Calculated properties

DFT-HSE06 run on 4H-SiC, Be–Sc defect pair (Be_Si–Sc_Si), minimum-energy configuration at every charge state (remark: not checked against measurements) finished: lowest eigenvalue of the elastic dipole tensor in charge state 0 (positive for lattice expansion) = -2.8 eV, intermediate eigenvalue of the elastic dipole tensor in charge state 0 (positive for lattice expansion) = 11.4 eV, elastic dipole tensor, max. principal value (q = 0, > 0 for expansion) = 20.7 eV
harmonic transition-state theory on r²SCAN+rVV10//rev-vdW-DF2 run on Mo(N(CH3)2)3* → Mo(N(CH3)2)2* + N(CH3)2* on the Si-terminated Mo5Si3(110) surface (remark: the same calculation in rev-vdW-DF2 missed its lab check on barriers) finished: log10 of the forward rate coefficient in s⁻¹ at 200 °C = 11.8, log10 of the forward rate coefficient in s⁻¹ at 300 °C = 11.9, log10 of the forward rate coefficient in s⁻¹ at 400 °C = 12.0, log10 of the reverse rate coefficient in s⁻¹ per surface site at 300 °C, for unit coverages of the reacting species = 0.6
r²SCAN+rVV10 run on low-cristobalite SiO2(101) (single-silanol coverage: 4.9 nm⁻²), band of the rock of CH3 bonded to Si (the highest in wavenumber of 3 such; 3 modes per cell) at the reacting site before the step O-SiMe3* + SiCl4 → O-SiCl3* + SiMe3Cl (earlier: SiMe3(NMe2) binds at O-H and loses NMe2 as HNMe2), 1.6 nm² supercell finished: relative weight of the specified vibration in the band = 68 %
DFT-HSE06 run on m-HfO2, Sn–Y defect pair (Sn_Hf–Y_Hf), minimum-energy configuration at every charge state (remark: the supercell may bias an open shell's anisotropy; not checked against measurements) finished: Fermi level above EV at which the stable charge state changes between 0 and -1, for a hydrostatic volume change of -1.5% = 0.632 eV, Fermi level above EV at which the stable charge state changes between 0 and -1, for a hydrostatic volume change of +1.5% = 0.672 eV, (0/-1) charge transition level above the VBM at -2% biaxial strain in the (001) plane = 0.738 eV, (0/-1) charge transition level above the VBM at +2% biaxial strain in the (001) plane = 0.627 eV, (0/-1) charge transition level above the VBM at -1% strain under uniaxial stress along [100] = 0.704 eV, (0/-1) charge transition level above the VBM at +1% strain under uniaxial stress along [100] = 0.586 eV
DFT-r2SCAN run on ZrN (zirconium nitride) [Fm-3m], mode I cleavage on (110), separated between two adjacent mixed Zr–N layers, originally 1.62 Å apart (remark: r2SCAN probably overstates the clean faces' magnetism) finished: cohesive stress at a rigid separation of 1.4 Å = 22.1 GPa, cohesive stress at a rigid separation of 1.9 Å = 10.2 GPa, cohesive stress at a rigid separation of 2.6 Å = 4.17 GPa, cohesive stress at a rigid separation of 3.6 Å = 1.59 GPa
RPBE//rev-vdW-DF2 run on reaction SiCH3* + H* → CH4* + Si* on Co/Si-terminated CoSi2(110) (remark: not checked against measurements) finished: ΔE of reaction with adsorbates at infinite separation = 0.43 eV
r²SCAN+rVV10 run on bilayer ZnCl2 with CdI2-type layers in parallel AbC BcA registry, atomic planes listed from the bottom, A/B/C for anions and a/b/c for cations (remark: not checked against measurements) finished: stacking energy relative to AbC AbC = -0.43 meV per unit cell
transition-state theory with Eckart tunneling on PW6B95-D3(BJ)//ωB97X-D3(BJ) run on gas-phase insertion pathway from NbF5 + GeH2 to Nb(GeH2F)F4 (remark: the same calculation in ωB97M-V missed its lab check on rates; in ωB97M-V at 300 °C it's limited by collisions, so only an upper bound; overstated, as the saddle lies below the reactants; may be far slower at low pressure) finished: log₁₀ of the rate coefficient in cm³ molecule⁻¹ s⁻¹ at 100 °C in the high-pressure limit = -9.5, log₁₀ of the rate coefficient in cm³ molecule⁻¹ s⁻¹ at 200 °C in the high-pressure limit = -9.5, log₁₀ of the rate coefficient in cm³ molecule⁻¹ s⁻¹ at 300 °C in the high-pressure limit = -9.4, log₁₀ of the rate coefficient in cm³ molecule⁻¹ s⁻¹ at 400 °C in the high-pressure limit = -9.4
DD-PBE0 on r²SCAN geometries run on single Ni impurity atom in a borosilicate glass of composition four B to 15 Si, net charge +2, Fermi energy at midgap, cell average over ground-state sites (remark: not checked against measurements; the glass is a bond-switching model) finished: dissolution energy with respect to a free Ni atom = -1.20 eV
LDA on r²SCAN+rVV10 geometries run on short-circuited Rh/PbTiO3/Rh heterostructure (tetragonal P4mm film, all layers (001)-oriented), 16-cation-plane film, TiO2-terminated at the bottom and PbO-terminated at the top, Rh (fcc) strained to the film in-plane lattice, sharp interfaces, single domain, polarization down, away from the top electrode (remark: the same calculation in HSE06 missed its lab check; carriers spilled into the film in r2SCAN+rVV10, so barriers and fields reflect a pinned band edge, not the interface) finished: electron Schottky barrier height with polarization pointing away from the interface = 0.72 eV, Schottky barrier for electrons ΦBn (P toward the contact) = -0.39 eV, hole barrier height for polarization directed away from the interface = 0.85 eV, hole Schottky barrier height with polarization pointing toward the interface = 1.96 eV
DFT-r2SCAN run on bixbyite Y2O3, N–vacancy defect pair (N_O–V_Y), charge +4, C1 symmetry, atom: the defect's N, with 3 O and 2 Y as neighbours finished: maximum eigenvalue of the atom's 3×3 on-site Hessian block (all other atoms frozen) = 78.4 eV/Å², on-site force constant along the intermediate principal axis (all other atoms fixed) = 69.7 eV/Å², self-force constant along the softest principal axis with the rest of the lattice frozen = 23.8 eV/Å²
LAK on r²SCAN geometries run on amorphous oxide with a metal composition of In:Ga:Zn = 4:1:1, O atom (bonded to 4 In; 2.88 Å from the defect) at an O vacancy (charge +2; the missing O was bonded to 4 In; nearest metals In at 2.0 Å, In at 2.6 Å, In at 2.6 Å, In at 2.7 Å and In at 3.6 Å) (remark: such values missed their lab check; a learned potential made the glass; includes a lasting rearrangement of the glass) finished: ¹⁷O quadrupole coupling C_Q (eQV_zz/h) = -3.66 MHz
PBEsol on HSE06 geometries run on wurtzite AlN [P6_3mc], Ca–H defect pair (Ca_Al–H_i), charge -1, spin 1/2, about Cs symmetry, nucleus: H with 3 Al at 2.00 to 2.10 Å, 4 N at 2.13 to 2.29 Å and 1 Ca at 2.27 Å, part of the defect and with the most spin (remark: this charge is never the stable one) finished: isotropic ¹H HFCC a_iso = 905 MHz, axial component b of the ¹H hyperfine tensor (with A∥ = a + 2b) = 2.12 MHz, Voronoi spin population of the atom = 0.448 electrons
DFT-r2SCAN run on amorphous In-Ga oxide (In:Ga = 1:5), Ga atom (bonded to 4 O; to 5 O without the defect; 2.16 Å from the defect) at an O vacancy (charge 0; the missing O was bonded to 3 Ga; nearest metals Ga at 1.9 Å, Ga at 2.2 Å, Ga at 2.4 Å, Ga at 2.6 Å and Ga at 3.9 Å) (remark: not checked against measurements; a learned potential made the glass; with the core hole its sign may differ) finished: initial-state contribution to the Ga 1s binding energy shift from the average over Ga atoms in the defect-free film = -0.27 eV, initial-state ΔBE(Ga 1s) vs. the same atom without the defect = 0.23 eV
r²SCAN+rVV10 with HSE06 band edges run on 2H-MoTe2, Cd on the Mo site finished: transition level ε(0/-) measured from the VBM = 0.65 eV, transition level ε(0/-) measured down from the CBM = 0.54 eV
DFT-HSE06 run on HfSiO4 [I41/amd], Ti on Hf's site next to a vacancy of Hf, charge -1, spin 1/2, about C1 symmetry, nucleus: Si with 4 O at 1.58 to 1.66 Å, 3.21 Å from the atom with the most spin (remark: this charge is never the stable one; the isotropic part lacks core polarization) finished: isotropic hyperfine constant a(²⁹Si) = 1.14 MHz, axial component b of the ²⁹Si hyperfine tensor (A∥ = a + 2b) = -0.37 MHz
LAK on r²SCAN geometries run on amorphous In-Zn oxide (In:Zn = 1:3), O atom (bonded to 2 In and 2 Zn at 2.04 to 2.17 Å), defect-free, quenched sample 5 (remark: such values missed their lab check; a learned potential made the glass; the sign means little, as η is near 1) finished: ¹⁷O quadrupole coupling C_Q (eQV_zz/h) = 2.40 MHz
DFT-HSE06 run on zinc-blende AlP [F-43m], Li on Al's site (remark: a charge may not be stable; a further charge may be stable) finished: highest thermodynamically stable charge state = 1 e
transition-state theory on rev-vdW-DF2//r²SCAN+rVV10 run on unpassivated clean GaN(10-10) surface, reaction N2H4(g) → NH2* + NH2* (dissociative adsorption; NH2 goes to the Ga atom and NH2 to the N atom) at two bonded surface atoms (bare Ga and bare N), surface cell area 1.32 nm² (remark: r2SCAN+rVV10 missed its lab check on barriers; its electronic state is in doubt) finished: decadic logarithm of the rate per available site in 1/s, from the gas phase over the barrier, at 1 Torr and 700 °C = -1.4, decadic logarithm of the rate per available site in 1/s, from the gas phase over the barrier, at 1 Torr and 900 °C = -0.5, decadic logarithm of the rate per available site in 1/s, from the gas phase over the barrier, at 1 Torr and 1100 °C = 0.3, log10[k(700 °C)/s⁻¹], starting from the adsorbed state = 0.9, log10[k(900 °C)/s⁻¹], starting from the adsorbed state = 3.5, log10[k(1100 °C)/s⁻¹], starting from the adsorbed state = 5.4
r²SCAN ΔSCF on r²SCAN+rVV10 geometries run on hydroxylated α-Al2O3(0001), with 15.3 bridging OH per nm², C atom (in a molecule with no bond to the surface; bonded to H, 2 C and Ru; C-C 1.43 to 1.52 Å, C-Ru 2.16 Å; one of 4 alike) of intact adsorbed (benzene)(1,3-cyclohexadiene)ruthenium, coverage 0.73 per nm² (remark: not checked against measurements) finished: core-level C 1s binding-energy shift (relative to C bonded to H, 2 C and Ru in gaseous Ru(C6H6)(chd), a mean over 4 such atoms) = -1.11 eV, initial-state part of the C 1s shift (relative to C bonded to H, 2 C and Ru in gaseous Ru(C6H6)(chd), a mean over 4 such atoms) = -0.37 eV, final-state (screening) part of the C 1s shift (relative to C bonded to H, 2 C and Ru in gaseous Ru(C6H6)(chd), a mean over 4 such atoms) = -0.74 eV
RPBE//rev-vdW-DF2 run on OH adsorbed on Mo(110) precovered with 7.1 CO per nm², 1.12 nm² cell (remark: the same calculation in rev-vdW-DF2 missed its lab check on clean surfaces) finished: formation energy (reference species: H2O(g), H2(g)) = -0.83 eV, ΔΔE_ads vs. clean surface (positive = weaker binding) = 0.05 eV
r²SCAN+rVV10 run on unsupported (110) nanosheet comprising 2 cationic layers of t-ZrO2 (P42/nmc), indexed to lattice parameters 3.6, 3.6 and 5.2 Å, clean slab with relaxed in-plane lattice vectors, areas of the bulk-truncated slab (remark: this method missed its lab check; the film left that phase as it relaxed, and what it became depends on the search) finished: Δd_1,2/d_bulk (cation layers counted from the surface, average of both surfaces) = -5.1 %
PBEsol on r²SCAN geometries run on pristine W(110) after an uptake of 3.5 H atoms nm⁻², recoil ejection of WH from the surface, kick along the outward normal to the group WH as a whole with ligands that it shared with its neighbours, which has 10 W-W and 2 H-W bonds to the surface and whose W lies 1.06 Å below the highest atom, 0.85 nm² cell at 0 K (remark: the same calculation in r2SCAN missed its lab check on differences between elements' cohesive energies) finished: E_removal (neutral WH to infinite separation, unrelaxed) = 12.27 eV
LDA + Kubo-Greenwood on PBEsol geometries run on RuAl [Pm-3m], randomly placed Ru atoms on Al sites, 11.8 per 100 lattice sites, or 24% of the Al sites, begun with parallel moments, atoms at rest, averaged over directions finished: spin-up residual resistivity (spin parallel to the initial moments) = 260 μΩ cm, spin-down residual resistivity (spin antiparallel to the initial moments) = 260 μΩ cm